Q: What does HSE06@PBE give for a neutral Te monovacancy (next to 3 Ga) in a sheet of ordered In0.5Ga0.5Te (36-atom cell) (remark: doubtful)?
A: The electron affinity is 4.6 eV.

Q: What does GGA-PBE give for the monoclinic ordered Ga0.75Al0.25P0.5As0.5(010) surface (Cm, monoclinic) (3.9 Å film)?
A: The electron affinity is 3.8 eV.

Task: estimate the GGA-PBE result for the tetragonal ordered PbS0.4Se0.6(100) surface (I4/mmm, tetragonal) (8.5 Å film).
Answer: electron affinity 3.5 eV

Task: estimate the HSE06@PBE result for the tetragonal ordered Ge0.5Si0.5C(110) surface (I-42d, tetragonal) (11.1 Å film, hydrogen-capped).
Answer: electron affinity 2.4 eV

Q: What does r2SCAN+rVV10 give for a 2D sheet of TlGaSSe (remark: doubtful)?
A: The electron affinity is 4.7 eV.

Q: What does GGA-PBEsol give for the trigonal SnSi2Ge3(11-20) surface (P3m1, trigonal) (6.1 Å film, hydrogen-capped)?
A: The electron affinity is 3.3 eV.

Experimentally, HfO2 (phase not stated) has an electron affinity of 2.7 eV.
Task: estimate the GGA-PBEsol result for the anatase HfO2(100) surface (7.9 Å film).
Answer: electron affinity 2.6 eV

Task: estimate the BLYP result for the rocksalt MgS(001) surface (Fm-3m, cubic) (15.5 Å film).
Answer: electron affinity 2.5 eV

Q: What does HSE06 hybrid DFT give for the trigonal ordered Sc0.5Ga0.5N(11-20) surface (P3m1, trigonal) (10.2 Å film)?
A: The electron affinity is 2.1 eV.

Task: estimate the HSE06@PBE result for the orthorhombic BiPO4(001) surface (Cmcm, orthorhombic) (10.8 Å film).
Answer: electron affinity 2.9 eV

Task: estimate the GGA-PBE result for the tetragonal ordered Hf0.5Zr0.5O2(110) surface (I41/a, tetragonal) (7.1 Å film).
Answer: electron affinity 2.2 eV

Q: What does HSE06@PBE give for the trigonal ZnSiN2(11-20) surface (P3m1, trigonal) (9.1 Å film)?
A: The electron affinity is 3.6 eV.

Task: estimate the GGA-PBE result for the tetragonal ordered Hf0.5Ti0.5O2(100) surface (P-421m, tetragonal) (7.1 Å film).
Answer: electron affinity 5.0 eV

Task: estimate the GGA-PBE result for the (100) surface of Ga4AlAs5 (I-4) (9.0 Å film).
Answer: electron affinity 4.0 eV

Q: What does r2SCAN meta-GGA give for the tetragonal SnSSe(110) surface (I41md, tetragonal) (5.3 Å film)?
A: The electron affinity is 4.6 eV.

Task: estimate the PW91 result for the gamma-CuBr(110) surface (F-43m, cubic) (15.8 Å film) (remark: doubtful: the cells may differ in a second way, such as a distortion that only some of them made, so their differences needn't come from the stated change).
Answer: electron affinity 4.2 eV

Task: estimate the r2SCAN meta-GGA result for the (010) surface of MgSnO2 (P21/m) (3.5 Å film).
Answer: electron affinity 2.7 eV

Q: What does HSE06 hybrid DFT give for the tetragonal Ba2Te3(110) surface (I41md, tetragonal) (7.0 Å film)?
A: The electron affinity is 3.2 eV.

Task: estimate the GGA-PBE result for the monoclinic CsGeBr2Cl(010) surface (Cm, monoclinic) (8.0 Å film).
Answer: electron affinity 3.0 eV

Q: What does DFT-LDA give for a 2D sheet of 1T-HfS2 (P-3m1, trigonal) (1 layer)?
A: The electron affinity is 5.4 eV.

Task: estimate the DFT-LDA result for the (010) surface of YInScAlN4 (Cm) (8.8 Å film).
Answer: electron affinity 3.2 eV

Task: estimate the PBE+D3(BJ) result for the (11-20) surface of SnGe (P63mc) (4.3 Å film, hydrogen-capped).
Answer: electron affinity 2.9 eV

Q: What does GGA-PBEsol give for the (001) surface of strontianite (SrCO3) (Pnma) (12.6 Å film) (remark: doubtful)?
A: The electron affinity is 0.7 eV.

Q: What does GGA-PBEsol give for the (11-20) surface of ScCu2GaO4 (P-3m1) (7.7 Å film)?
A: The electron affinity is 3.4 eV.